a-InGaZnO4 (low density, 5.24 g/cc), O atom (bonded to 1 In, 2 Ga and 1 Zn; 3.12 Å from the defect) at an O vacancy holding one H (charge -1; as H on metal; the missing O was bonded to 1 In, 1 Ga and 1 Zn; nearest metals Zn at 1.6 Å, Ga at 2.1 Å, In at 2.7 Å, In at 3.6 Å and In at 3.7 Å) by r2SCAN (remark: not checked against measurements; a learned potential made the glass; metals trap two of the electrons, and in HSE06 such forms are almost never as stable as charge +1; includes a lasting rearrangement of the glass; without the cell's charged background, about 0.2 eV higher per unit of positive charge; with the core hole its sign may differ) → ΔEB(O 1s, initial state) with respect to the pristine-film O average 0.59 eV, initial-state O 1s core-level shift (CLS) from the same atom's binding energy in the pristine structure 0.57 eV